When the (100) face of VIrO4 (space group Cmmm) (thickness t = 9.4 Å) is calculated with DFT (LDA), the average distance from each atom to its closest neighbor is 1.877 Å, the slab thickness between the outermost nuclei is 8.921 Å and the min. internuclear distance is 1.739 Å. When the (11-20) face of PbSnTe2 (space group R-3m) (thickness t = 4.5 Å) is calculated with DFT-PBEsol, the average distance from each atom to its closest neighbor is 2.958 Å, the slab thickness between the outermost nuclei is 2.316 Å and the min. internuclear distance is 2.935 Å. When the (001) face of AuAl (space group Pnma) (thickness t = 12.5 Å) is calculated with DFT-PBEsol, the average distance from each atom to its closest neighbor is 2.577 Å, the slab thickness between the outermost nuclei is 11.01 Å and the min. internuclear distance is 2.545 Å. When an isolated sheet of BiSb3SeS3Te2 is calculated with DFT-PBE, the average distance from each atom to its closest neighbor is 2.721 Å, the separation of the outermost nuclei along the surface normal is 7.278 Å, the cell parameter a is 4.091 Å, the lattice parameter b is 7.194 Å, the mean interatomic distance between selenium and its 3 nearest neighbouring atoms is 2.866 Å and the mean interatomic distance between sulfur and its 3 nearest neighbouring atoms is 2.735 Å. We ran DFT-PBEsol on the (101) face of FeSn2 (space group I4/mcm) (thickness t = 4.1 Å) (remark: not the ground state) and found that its average distance from each atom to its closest neighbor is 2.529 Å, its slab thickness between the outermost nuclei is 2.510 Å and its min. internuclear distance is 2.393 Å. We ran DFT-PBE on the (001) surface of α-MoSi2 (space group I4/mmm) (11.8 Å film) and found that its average distance from each atom to its closest neighbor is 2.558 Å, its slab thickness between the outermost nuclei is 10.26 Å and its min. internuclear distance is 2.511 Å. When the (0001) face of corundum-type In2O3 (space group R-3c) (thickness t = 7.4 Å) is calculated with DFT-PBE, the average distance from each atom to its closest neighbor is 2.090 Å, the slab thickness between the outermost nuclei is 4.972 Å and the min. internuclear distance is 2.011 Å. When the (001) face of rock-salt YN (space group Fm-3m) (thickness t = 7.3 Å) is calculated with DFT-PBEsol, the average distance from each atom to its closest neighbor is 2.350 Å, the slab thickness between the outermost nuclei is 4.731 Å and the min. internuclear distance is 2.335 Å.